Calculated properties

| Compound | Space group | System | Functional | Result |
|---|---|---|---|---|
| Sc2GeS5 | C2/m | - | r2SCAN+rVV10 | volume per atom 21.8 Å^3/atom |
| Cu1 F1 Mn1 O5 Te1 | No. 33 | - | HSE06 | HSE06 mean altermagnetic band splitting 0.050 eV |
| BiRuF7 | C2/m | - | r2SCAN+rVV10 | formation energy per atom -2.21 eV atom⁻¹ |
| Mo1 O5 Sc2 | No. 58 | - | r2SCAN | volume per atom 12.7 Å^3/atom |
| VNi3P3 | P21/m | - | r2SCAN+rVV10 | formation energy per atom -0.53 eV atom⁻¹ |
| Bi3 Cu3 Si2 | No. 1 | - | r2SCAN+rVV10 | formation energy per atom 0.03 eV atom⁻¹ |
| Au1 Co3 O6 | No. 12 | - | r2SCAN+U | calculated density 7.32 g/cm3; formation energy ΔEcp relative to the most competing phases 125 meV atom⁻¹ |
| Au1 F3 Zn1 | No. 14 | - | r2SCAN | volume per atom 13.1 Å^3/atom |
| Al4 La1 Rh2 Si1 | No. 99 | - | a learned potential, on a structure that the potential relaxed and DFT didn't | MLIP-relaxed volume (no DFT relaxation) 17.86 Å^3/atom; E_f (MLIP energy and geometry, not DFT-relaxed) -0.774 eV atom⁻¹; ML-potential decomposition energy (negative if stable, structure relaxed by the potential and not by DFT) 105 meV atom⁻¹ |
| BaCdPF | R-3m | - | r2SCAN | bulk modulus K 58 GPa |
| Ni1 P2 Se7 | No. 19 | - | r2SCAN+rVV10 | computed band-gap energy 0.35 eV |
| O3 Pb2 Ti1 | No. 99 | - | r2SCAN+U+rVV10 | calculated density 8.41 g/cm3; formation energy ΔEcp relative to the most competing phases 117 meV atom⁻¹; DOS at EF 0.09 per eV per atom |
| Si2 Sm1 Tc2 | No. 139 | no spin | r2SCAN | volume per atom 17.4 Å^3/atom |
| Al1 Ge2 N3 | No. 62 | - | r2SCAN | net magnetization 0.00 μB/atom |
| Hf1 Mg2 V1 | No. 129 | - | r2SCAN | formation energy per atom 0.01 eV atom⁻¹ |
| Mg1 N4 V3 | No. 194 | - | r2SCAN | calculated density 5.54 g/cm3; formation energy ΔEcp relative to the most competing phases 53 meV atom⁻¹; crystal binding energy relative to isolated atoms 5.59 eV atom⁻¹; DOS at EF 0.45 per eV per atom |